Computed values

HfPt4S4Se6 [C2/m], neutral Se vacancy (site 3 of 3), 30-atom cell
functional: r2SCAN+D3(BJ)
mean outward shift of the defect site's first shell of neighbours: 0.044 Å
largest shift of a host atom: 0.214 Å

YNiGe [Pnma], neutral Ni-on-Ge antisite, 24-atom cell
functional: r2SCAN
mean outward shift of the defect site's first shell of neighbours: -0.020 Å
largest shift of a host atom: 0.183 Å

Pb8S4Se3Te [P-1], neutral missing S atom (site 2 of 2), 32 atoms/cell
functional: r2SCAN
mean outward shift of the defect site's first shell of neighbours: -0.073 Å
largest shift of a host atom: 0.163 Å

AgCuFeO4 [Imma], neutral missing Cu atom, 28 atoms/cell
functional: PBEsol
mean outward shift of the defect site's first shell of neighbours: 0.323 Å
largest shift of a host atom: 0.413 Å

Co3Te4 [R-3m], neutral Te vacancy (site 2 of 2), 28-atom cell
functional: rVV10
mean outward shift of the defect site's first shell of neighbours: 0.136 Å
largest shift of a host atom: 0.424 Å

GeY2 [P31m], neutral missing Y atom (12-fold site), 27 atoms/cell
functional: r2SCAN
mean outward shift of the defect site's first shell of neighbours: -0.068 Å
largest shift of a host atom: 0.376 Å

Ga2Hf6Pd [P-62m], neutral missing Ga atom, 27 atoms/cell
functional: r2SCAN
mean outward shift of the defect site's first shell of neighbours: -0.086 Å
largest shift of a host atom: 0.238 Å

ClF2GeK [P21/m], neutral missing F atom, 40 atoms/cell
functional: r2SCAN
mean outward shift of the defect site's first shell of neighbours: 0.322 Å
largest shift of a host atom: 0.642 Å

MoNb2Se8W [P1], neutral missing Se atom (site 5 of 8), 24 atoms/cell
functional: r2SCAN+rVV10
mean outward shift of the defect site's first shell of neighbours: -0.116 Å
largest shift of a host atom: 0.147 Å

FeMnSi [P3m1], neutral missing Si atom (next to 5 Fe and 3 Mn), 36 atoms/cell
functional: r2SCAN
remark: not the ground state; doubtful
mean outward shift of the defect site's first shell of neighbours: -0.181 Å
largest shift of a host atom: 0.529 Å

CaY2ZrP4 [P2/m], neutral Zr-on-Ca antisite, 32-atom cell
functional: r2SCAN
mean outward shift of the defect site's first shell of neighbours: -0.113 Å
largest shift of a host atom: 0.126 Å

F3PS4Sn3 [R3], neutral missing S atom (site 2 of 2), 33 atoms/cell
functional: PBEsol
mean outward shift of the defect site's first shell of neighbours: 0.037 Å
largest shift of a host atom: 1.240 Å

Au4LaSb [F-43m], neutral missing La atom, 24 atoms/cell
functional: r2SCAN
mean outward shift of the defect site's first shell of neighbours: -0.113 Å
largest shift of a host atom: 0.369 Å

Pd4V3 [P6/mmm], neutral vanadium-on-Pd antisite (14-fold site), 28 atoms/cell
functional: r2SCAN
mean outward shift of the defect site's first shell of neighbours: -0.023 Å
largest shift of a host atom: 0.069 Å

Hg3SeTe5Zn3 [Pm], neutral Hg-on-Zn antisite (site 2 of 3), 24 atoms/cell
functional: r2SCAN
mean outward shift of the defect site's first shell of neighbours: 0.163 Å
largest shift of a host atom: 0.179 Å

VRuCoSi3 [R3m], neutral Ru vacancy, 24-atom cell
functional: r2SCAN
mean outward shift of the defect site's first shell of neighbours: -0.147 Å
largest shift of a host atom: 0.440 Å

GeMnSc [P31m], neutral Sc-on-Mn antisite, 27 atoms/cell
functional: r2SCAN
mean outward shift of the defect site's first shell of neighbours: 0.054 Å
largest shift of a host atom: 0.113 Å

In2Ga4AlAs7 [R3m], neutral In-on-Al antisite, 56-atom cell
functional: HSE06
mean outward shift of the defect site's first shell of neighbours: 0.122 Å
largest shift of a host atom: 0.142 Å

AlSr2Zn7 [P-4m2], neutral missing Zn atom (site 4 of 5), 30 atoms/cell
functional: r2SCAN
mean outward shift of the defect site's first shell of neighbours: -0.048 Å
largest shift of a host atom: 0.447 Å

AuInMg2 [P4/mmm], neutral missing Au atom, 32 atoms/cell
functional: r2SCAN
mean outward shift of the defect site's first shell of neighbours: -0.025 Å
largest shift of a host atom: 0.089 Å

Ca5Ga2In [Fmmm], neutral In-on-Ca antisite (14-fold site), 32 atoms/cell
functional: r2SCAN
mean outward shift of the defect site's first shell of neighbours: -0.056 Å
largest shift of a host atom: 0.172 Å

C2Ge2Si3Sn [Fmm2], neutral Ge-on-Sn antisite, 32 atoms/cell
functional: r2SCAN
mean outward shift of the defect site's first shell of neighbours: -0.073 Å
largest shift of a host atom: 0.354 Å

AgInMg14 [P4/mmm], neutral missing Mg atom (site 4 of 5), 32 atoms/cell
functional: r2SCAN
mean outward shift of the defect site's first shell of neighbours: -0.021 Å
largest shift of a host atom: 0.042 Å

InGa3P2Sb2 [R3m], neutral Ga-on-P antisite (site 2 of 2), 32-atom cell
functional: r2SCAN
mean outward shift of the defect site's first shell of neighbours: -0.010 Å
largest shift of a host atom: 0.033 Å